DFT results

monoclinic MnFe3Co(010) surface (No. 8), 5.9-Å-thick slab by hybrid DFT (HSE06) → net magnetic moment 2.88 μB per atom
trigonal TaCrGaC (No. 164) by PET-OMat-S (machine-learned potential) → bulk modulus 165 GPa
orthorhombic Y5Ni2As (No. 69), neutral yttrium self-interstitial, 32-atom host supercell, chemical potentials taken from the elemental phases by r2SCAN+rVV10 (remark: doubtful: it includes the strain energy of another functional's geometry) → formation energy 3.26 eV
Ag7Cu2 (C2/m), (100) surface, 4.3 Å film by hybrid DFT (HSE06) → calculated band gap 0.00 eV
La8Sn5P (I-4), neutral Sn interstitial, 28-atom cell by DFT (r2SCAN) → largest shift of a host atom 0.310 Å
HgZnS2 (Pna21), (010) surface, 4.0 Å film by r2SCAN+SOC → ionization potential 6.22 eV
rhombohedral Mo2PtAl9 (No. 146), gallium dopant on an aluminum site (site 3 of 5), 1/36 substitution by DFT (r2SCAN) → substitution energy 0.36 eV
tetragonal Ti5Ge2Sb (No. 140), neutral germanium vacancy, 32-atom host supercell, chemical potentials taken from the elemental phases by DFT-PBEsol (remark: doubtful: it relaxed to a cell whose proportions differ from the given one's by over 8%) → formation energy 3.42 eV